crystal, space group, case, theory, remark, result
Mn₂₀Al₃C₆, Fm-3m, -, r²SCAN, -, total magnetic moment per atom 0.0 μB/atom
Ti₃MnN, Pm-3m, -, r²SCAN, -, bulk elastic modulus 163 GPa
MnInO(AsO₄), Pnma, -, r²SCAN+U+rVV10, -, density 5.11 g/cm³; energy relative to the most stable decomposition products 27 meV atom⁻¹
FeRh3Al4, Im-3m, -, r²SCAN, the magnetic order is undecided, total magnetic moment per atom 0.0 μB/atom
Sc₄As₂S₃, C2, -, r²SCAN+rVV10, -, E_form -1.9 eV/atom
L21 Fe₂VAl, -, "(110) slab, spin polarisation off", r²SCAN, -, work function φ 4.8 eV
Na2CrMoO4, P2/m, -, r²SCAN+U, -, density 4.89 g/cm³; energy relative to the most stable decomposition products 13 meV atom⁻¹
YScO₃ (yttrium scandate), R3c, -, HSE, -, computed lowest direct bandgap 6.27 eV
U₂Ir₃Zn, P6₃/mmc, (10-10) slab, r²SCAN, -, surface energy per unit area 1.9 J/m²
Li12AgTi5Si6O29, P4mm, -, HSE, -, density 3.20 g/cm³; energy relative to the most stable decomposition products 37 meV atom⁻¹
CaZn2Cl6, P-31m, -, r²SCAN, -, modulus of rigidity (G) 17 GPa; elastic modulus (E) 46 GPa
TcMn₆Os, P-6m2, -, GGA-PBEsol, -, ωln 21.6 meV; intrinsic London penetration depth 44 nm; intrinsic coherence length ξ0 22 nm; superconducting gap anisotropy on the Fermi surface 34 %; λ⟨ω²⟩ 507 meV²
Bi₄O₅S, P2₁, -, r²SCAN+rVV10, -, V/N 18 A^3/atom
LuIrBe4, F-43m, -, r²SCAN, -, E_form -0.5 eV/atom
ferric phosphate-II, -, -, r²SCAN+U, -, average voltage vs. Li down to 1.5 V 2.71 V; Li storage capacity down to 1.5 V 533 mAh/g; volume change on Li uptake down to 1.5 V 36 %; proportion of total capacity available from complete Fe reduction 100 %
GeMoO4, P-1, -, r²SCAN, -, density 6.34 g/cm³; energy relative to the most stable decomposition products 22 meV atom⁻¹; cohesive energy 5.42 eV/atom